the reaction Ta(N(CH3)2)5(g) + 6 NH3(g) → TaN(s) + 10 HCN(g) + 19 H2(g); optB88-vdW//rev-vdW-DF2 (remark: this method missed its lab check, putting depositions too far uphill); reaction energy without zero-point or thermal corrections: 21.04 eV; Gibbs free energy of reaction at 200 °C and 1 bar partial pressure of each gas: 2.44 eV; Gibbs free energy of reaction at 300 °C and 1 bar partial pressure of each gas: -0.51 eV; Gibbs free energy of reaction at 400 °C and 1 bar partial pressure of each gas: -3.50 eV
wurtzite GaN (space group P6_3mc, No. 186), manganese at the gallium position (MnGa), charge +1, spin 3/2, about Cs symmetry, nucleus: Ga with 4 N at 1.93 to 2.00 Å, 3.16 Å from the atom with the most spin, mean of 2 alike; r2SCAN on HSE06 geometries (remark: the isotropic part lacks core polarization; in a test radical the isotropic part was over 25% off the all-electron value); isotropic hf interaction constant a of ⁶⁹Ga: 14.7 MHz; dipolar hyperfine coupling T(⁶⁹Ga) (A∥ = A_iso + 2T): 0.81 MHz
4H-SiC, magnesium–phosphorus defect pair (MgSi–PSi), 4H polytype, charge -1, C1 symmetry, local vibrational mode: the highest of 2, mostly of atoms other than the defect's P; RPBE at r2SCAN's lattice (remark: may lie within the host's longitudinal optical band); harm. freq.: 959 cm-1
reaction in water in which H2O2, acting with HCl, oxidizes the Si–Ge bond of SiH(GeH3)(OH)-GeH3 (a molecular model of SiGe), 3 further explicit waters, etchant at 1 mol/L, its parts already together, multistep oxidation; r2SCAN-D4/SMD//B3LYP-D4 (remark: this method missed its lab check; the change with temperature is unreliable; ωB97M-V's barriers for Ge and SiGe are far above those from measured etch rates); log10 of the per-bond transition state theory rate in s⁻¹ at 80 °C with 1 M preformed etchant complex: 3.4
cyclo-CCHCHCHCHCH/RuAl(110) (Al/Ru termination); rev-vdW-DF2; sum of net atomic Bader charges over the adsorbate: -1.15 e; work function change upon adsorption at one adsorbate per 1.01 nm²: -0.52 eV; highest adsorbate normal-mode frequency (harmonic approximation): 3054 cm-1
O-covered Au(111) at a coverage of 13.7 O atoms/nm², starting from the clean surface, 0.87 nm² cell; r2SCAN+rVV10 (remark: a rebuilt layer, which a real surface needn't reach; from a provisional projection); pre-modification mean ICOHP of intact back bonds to Au for lifted surface Au coordinated by 4 added O: -0.74 eV; avg. ICOHP, intact back bonds to Au (modified surface, lifted surface Au bonded to 4 added O): -0.09 eV
anatase TiO2 (space group I4_1/amd, No. 141), iron at the titanium position (FeTi), net spin 3 μB at charge +1 and 4 μB at charge 0; HSE06 + one-dimensional multiphonon theory (remark: the same atoms are lower as another defect; from an extrapolated curve; other routes probably dominate; such values missed their lab check badly, and real capture can be far faster); direct NMP electron capture cross section, 300 K, charge state +1: 2.9e-23 cm²; direct NMP electron capture cross section, 150 K, charge state +1: 1.7e-23 cm²; direct NMP electron capture cross section, 450 K, charge state +1: 9.3e-23 cm²; Cn (300 K, direct multiphonon capture, defect charge q = +1 before capture): 3.7e-16 cm³/s; activation energy of the electron capture cross-section near 300 K, charge state +1: 0.06 eV
wurtzite-phase Zn0.67Mg0.33O (0001) layer between two grounded Ti-terminated TiB2 (0001) contacts, 8 cation planes thick, ordered alloy with zigzag chains of the rarer cation, AlB2-type TiB2 strained to fit the film, single domain; LDA on r2SCAN+rVV10 geometries (remark: the same calculation in HSE06 missed its lab check; the electrode is strained by up to 7.3%; an interface reacted; carriers spilled into the film in r2SCAN+rVV10, so barriers and fields reflect a pinned band edge, not the interface); n-type SBH (polarization away from the interface): -1.20 eV; electron barrier Φe at the interface with positive bound polarization charge: 0.14 eV; hole injection barrier at the electrode from which the polarization points away: 2.83 eV; hole SBH at the interface on the head side of the polarization vector: 1.49 eV
h-BN-like AlN with 33.3% Y substitution on the cation sublattice, layers constrained to be planar, clamped to the wurtzite phase's (0001) plane at +1% biaxial strain, one quasi-random Al32Y16N48 cell; r2SCAN meta-GGA (remark: not checked against measurements); cell length a: 3.384 Å; c: 4.851 Å
cubic AlAs, oxygen–silicon defect pair (OAs–SiAl), charge 0, C3v symmetry, local vibrational mode: the 2nd highest of 8, mostly of atoms other than the defect's O and Si; r2SCAN meta-GGA (remark: may lie within the host's longitudinal optical band); harm. freq.: 415 cm-1; vibrational wavenumber in the harmonic approximation using a cell with 64 sites and a single k point: 415 cm-1
shorted Hf0.5Zr0.5O2-based FeCAP (Pca21 phase, (001) orientation) with CoSi2(001) electrodes terminated by silicon, 12 cation planes thick, ordered alloy, fluorite-type CoSi2 strained to fit the film, abrupt single-domain model, polarization counted from cubic fluorite; RPBE on r2SCAN+rVV10 geometries (remark: the same calculation in r2SCAN+rVV10 missed its lab check; the electrode is strained by up to 5.1%; includes any change in the interface's bonding); ΔΦB for electrons (P away from electrode − P toward electrode): -0.02 eV
gaseous MgCp2(NH3), name: amminebis(cyclopentadienyl)magnesium; PBE0-D3(BJ)//ωB97X-D3(BJ) (remark: not checked against measurements); vertical ionization energy: 7.18 eV; adiabatic ionisation potential (AIP): 6.99 eV